Simulation summary

When HfSnS4 in Pmmn, #59 is calculated with PW91, the computed band gap E_g is 0.85 eV.